TASK run on O vacancy near the interface of SiO2 on Si0.5Ge0.5(001) strained to Si, d = 4.5 Å from interface 2 into a-SiO2, local coordination 2 × Si (remark: one site in one model; not converged with the cell's size; the same calculation in HSE06 missed its lab check) finished: effective U for charge state +1 = -2.17 eV
PBE0-D3(BJ) run on gas-phase reaction WCl5(SMe) → WCl5 + SMe finished: d_reactant(W-S), leaving ligand = 2.333 Å, sum of Wiberg-Mayer bond orders to the leaving ligand = 1.14, relaxed bond stiffness (inverse compliance) of the bond being cleaved = 197 N/m, Q_Bader(L), L = leaving ligand, reactant geometry = -0.17 e, ΔE_elec for dissociation into unrelaxed fragments = 249 kJ mol⁻¹
r2SCAN meta-GGA run on amorphous In-Ga-Zn oxide (In:Ga:Zn = 1:2:1), O atom (neighbours Ga at 1.85 Å (which has 3 O), Ga at 1.86 Å (4 O), Zn at 1.99 Å (4 O); 2.88 Å from the defect) at an O vacancy (charge +1; the missing O was bonded to 1 In, 2 Ga and 1 Zn; nearest metals Ga at 1.8 Å, In at 2.4 Å, Ga at 2.4 Å, Zn at 2.4 Å and Ga at 3.5 Å) (remark: a learned potential made the glass; this form is never the stable one in HSE06) finished: s-like net spin within the atom's PAW radius = 0.005 electrons, l = 1 projected spin population in the atom's PAW augmentation sphere = 0.064 electrons
DFT (PBEsol) run on Si at the coincidence interface of Cu(111) with Si-terminated 3C-SiC(111), 1 solute per 0.72 nm², 13:9 surface unit cell match, twist angle 13.9°, SiC strain -1.4% and -1.4% (remark: the same calculation in r2SCAN missed its lab check; an idealized interface, with no sites tried inside the SiC; the conductor would break within itself first) finished: Δ(2γ_int) per solute atom in the Rice-Wang model, solute on the Cu fracture surface (negative = embrittling) = -0.13 eV